First-principles data

cubic K4H3I (Pm-3m) by AM05 → formation energy from the elements -0.51 eV/atom
tetragonal NbZr2TiN4 (P4/mmm) by PET-OMat-S (machine-learned potential) → formation energy from the elements -1.55 eV/atom
trigonal NiRu2Al3 (P-3m1) by PBEsol → formation energy from the elements -0.71 eV/atom
tetragonal TaGe3 (I4/mmm) by LDA → formation energy from the elements 0.19 eV/atom
Mo3Ag (Pm-3m) by LDA → formation energy from the elements 0.36 eV/atom
trigonal WAlC2 (P3m1) by r²SCAN → formation energy from the elements 0.21 eV/atom
hexagonal lithium antimonide (P63/mmc) by PBEsol → formation energy from the elements -0.64 eV/atom
cubic Li8I7Cl (Fm-3m) by r²SCAN → formation energy from the elements -1.55 eV/atom
cubic Ba4Cl5F3 (P-43m) by LDA → formation energy from the elements -3.12 eV/atom
YBi2O4Cl (P4/mmm) by PBEsol → formation energy from the elements -2.09 eV/atom
trigonal Ga3Ni2 (P-3m1) by LDA → formation energy from the elements -0.45 eV/atom
tetragonal TiSb2 (titanium diantimonide) (I4/mcm) by MACE-MPA-0 (machine-learned potential) → formation energy from the elements -0.40 eV/atom